Calculated properties

HSE06 on r2SCAN geometries run on GaN (P63mc) with Al on 6.25% of the Ga sites (2.7×10²¹ cm⁻³), periodic array of neutral dopants, at the undoped r2SCAN lattice, no spin-orbit coupling (remark: this method missed its lab check) finished: calculated change in the band gap on doping (between the host-like band edges) = 0.090 eV
HSE06 on r2SCAN geometries run on AlP (F-43m) with C on 3.12% of the Al sites (7.6×10²⁰ cm⁻³), periodic array of neutral dopants, at the undoped r2SCAN lattice, no spin-orbit coupling (remark: not checked against measurements; other states lie between the host-like edges) finished: calculated change in the band gap on doping (between the host-like band edges) = -0.026 eV, calculated gap between the doped cell's filled and empty bands (at the sampled k-points) = 0.179 eV
r2SCAN meta-GGA run on InAlP₂:Ge (P-4m2, 12.5% of Al sites, [Ge] = 1.4×10²¹ cm⁻³), neutral dopants arranged periodically in an ordered alloy, fixed undoped r2SCAN cell, without spin-orbit interaction (remark: not checked against measurements) finished: calculated change in the band gap on doping (between the host-like band edges) = -0.009 eV
HSE06 on r2SCAN geometries run on Si₃Ge in the P-4m2 structure with 2.08% substitution of Si by Pb (7.5×10²⁰ cm⁻³), chemically ordered alloy, supercell of neutral dopants, mm2 dopant site with 2 Si and 2 Ge nearest neighbors, lattice constants from undoped r2SCAN, SOC not included (remark: this method missed its lab check; another form is close in energy, and other methods may prefer it) finished: calculated change in the band gap on doping (between the host-like band edges) = -0.049 eV
TASK on r2SCAN geometries run on heavily As-doped GaN (P6₃mc) at a doping level of 6.1×10²⁰ cm⁻³ (1.39% of N replaced), periodically repeated neutral dopants, lattice constants fixed at the undoped r2SCAN values, no SOC (remark: the same calculation in HSE06 missed its lab check; other states lie between the host-like edges) finished: calculated change in the band gap on doping (between the host-like band edges) = -0.023 eV
LAK on r2SCAN geometries run on heavily S-doped InN (P6₃mc) at a doping level of 8.9×10²⁰ cm⁻³ (2.78% of N replaced), periodically repeated neutral dopants, lattice constants fixed at the undoped r2SCAN values, no SOC (remark: the same calculation in HSE06 missed its lab check) finished: calculated change in the band gap on doping (between the host-like band edges) = 0.036 eV
r2SCAN meta-GGA run on AlP (F-43m) with a substitutional tellurium concentration of 1.5×10²¹ cm⁻³ (6.25% of the phosphorus sublattice), periodically repeated neutral dopants, lattice constants fixed at the undoped r2SCAN values, no SOC (remark: the same calculation in HSE06 missed its lab check) finished: calculated change in the band gap on doping (between the host-like band edges) = -0.029 eV
LAK on r2SCAN geometries run on InSb (F-43m) with Ge replacing 1.56% of the Sb atoms (2.3×10²⁰ cm⁻³), periodically repeated neutral impurity, at the pure host's r2SCAN+rVV10 lattice constants, SOC not included (remark: the same calculation in HSE06 missed its lab check) finished: calculated change in the band gap on doping (between the host-like band edges) = -0.021 eV
HSE06 on r2SCAN geometries run on BAs (F-43m) with a substitutional silicon concentration of 1.1×10²¹ cm⁻³ (3.12% of the boron sublattice), periodically repeated neutral dopants, lattice constants fixed at the undoped r2SCAN values, no SOC (remark: this method missed its lab check) finished: calculated change in the band gap on doping (between the host-like band edges) = -0.090 eV
r2SCAN meta-GGA run on Ga-site-doped InGaZnO₄ (R3m, Lu/(Lu + Ga) = 6.25 at.%, N_Lu = 7.7×10²⁰ cm⁻³), crystal with separate Ga and Zn layers, neutral dopants in a periodic supercell, undoped r2SCAN lattice parameters, without SOC (remark: the same calculation in HSE06 missed its lab check) finished: calculated change in the band gap on doping (between the host-like band edges) = 0.062 eV
r2SCAN meta-GGA run on ZnSe (F-43m) with As replacing 3.12% of the Se atoms (6.9×10²⁰ cm⁻³), periodically repeated neutral dopants, lattice constants fixed at the undoped r2SCAN values, no SOC (remark: the same calculation in HSE06 missed its lab check) finished: calculated change in the band gap on doping (between the host-like band edges) = -0.114 eV
TASK on r2SCAN geometries run on AlSb (F-43m) with Zn on 3.12% of the Al sites (5.4×10²⁰ cm⁻³), periodic array of neutral dopants, at the undoped r2SCAN+rVV10 lattice, no spin-orbit coupling (remark: the same calculation in HSE06 missed its lab check) finished: calculated change in the band gap on doping (between the host-like band edges) = -0.045 eV